DFT results

CsCl-type SmRh(110)/cubic ZnFe2O4(110) interface
functional: r2SCAN+rVV10
remark: this method failed a lab check: work of separation
work of separation W_sep: 2.75 J m-2

Tl(0001) on La2O3(0001) (A-type sesquioxide structure)
functional: r2SCAN+rVV10
remark: this method failed a lab check: a work of adhesion's change between two substrates
work of separation W_sep: 0.48 J m-2
work of adhesion (capped at twice the metal surface energy): 0.48 J m-2
contact angle: 89 deg

C2/m Ni3Sn4(001) on R-3m Sb(0001)
functional: r2SCAN+rVV10
work of separation W_sep: 1.00 J m-2
shortest interatomic distance across the interface: 2.46 Å
contact potential difference V_CPD: 0.17 eV

fcc Cu(110)/perovskite GdScO3(100) interface
functional: r2SCAN+rVV10
remark: this method failed a lab check: work of separation
work of separation W_sep: 1.41 J m-2